aqueous Ge-Si oxidation by CH3CO3H (SiGe cluster model: Ge(OH)3-SiH3), 3 additional explicit water molecules, 1 M etchant, stepwise oxidation; ωB97M-V/C-PCM//B3LYP-D4 (remark: this method missed its lab check; ωB97M-V's barriers for Ge and SiGe are far above those from measured etch rates); free energy of activation ΔG_act (25 °C, max. rise from reactants or any prior minimum): 76.9 kJ mol⁻¹; log10 of the pseudo-first-order Eyring rate constant per bond in s⁻¹ at 25 °C and 1 mol/L etchant: -0.7
gaseous GeMe3(NMe2), name: (dimethylamino)trimethylgermane; binary-encounter-Bethe (BEB) theory on Hartree-Fock orbitals with an ωB97M-V threshold (remark: not checked against measurements); peak total electron-impact ionisation cross-section: 20.0 Å²; electron energy at the ionization cross section maximum: 72 eV
a-ZrO2/a-Al2O3 interface with a nearby oxygen vacancy, 4.1 Å from interface 2 in a-ZrO2, coordinated by 3 Zr; TASK (remark: one site in one model; the glass itself may hold the carrier; not converged with the cell's size; a lower structure may be missing; the same calculation in HSE06 missed its lab check); +2/0 trap level above the valence band edge of amorphous ZrO2: 3.68 eV
aqueous In(OH)2(H2O)-OIn(OH)2(H2O) + H2PO4⁻ reaction (In–O cleavage, In2O3 cluster model), 1 M etchant, 3 more waters treated explicitly, bond from the metal to the incoming group forms first; ωB97M-V/SMD//B3LYP-D4 (remark: this method missed its lab check; includes the metal's uptake of water; the metal may hold too few waters; forms with a further bridge, which can be much lower, were left out); ΔE_elec of the product complex vs. separated reactants: -126.0 kJ mol⁻¹
loss of one I atom from adsorbed Al(CH3)I2 to the Mo(111) surface, leaving Al(CH3)I* and I*; rev-vdW-DF2 (remark: this method puts whole depositions too far uphill); reaction energy for separately adsorbed reactants and products: -0.56 eV
amorphous Ga2O3, O atom (bonded to 3 Ga; 2.55 Å from the defect) at an O vacancy holding one H (charge -1; as H on metal; the missing O was bonded to 3 Ga; nearest metals Ga at 1.6 Å, Ga at 1.6 Å, Ga at 2.1 Å, Ga at 3.3 Å and Ga at 3.4 Å); r²SCAN (remark: not checked against measurements; a learned potential made the glass; metals trap two of the electrons, and in HSE06 such forms are almost never as stable as charge +1; without the cell's charged background, about 0.2 eV higher per unit of positive charge; with the core hole its sign may differ); O 1s XPS binding energy shift (initial-state approximation) referenced to the mean of all O sites in the defect-free film: -0.64 eV; initial-state ΔBE(O 1s) vs. the same atom without the defect: -0.22 eV
H/Si(001)-(2×1) (fully covered apart from the reacting sites), band of the antisymmetric Ge-H stretch of GeH3 bonded to Ge (mixed with the antisymmetric Ge-H stretch of GeH3 bonded to Si; 2 modes per cell) at the reacting site after the step Ge2H6(g) → GeH3* + GeH3* (at neighbouring atoms of two dimers in one row (bare Si and bare Ge)), cell area 2.4 nm²; PBEsol (remark: the product may have lower forms); intensity-weighted mean harmonic frequency: 2079 cm-1
wurtzite GaN with 16.7% Gd on the cation sublattice, (0001) epitaxial film, -3% biaxial strain, alloy modeled by one Ga40Gd8N48 SQS; r²SCAN (remark: not checked against measurements); piezoelectric coupling coefficient kt^2: 0.7 %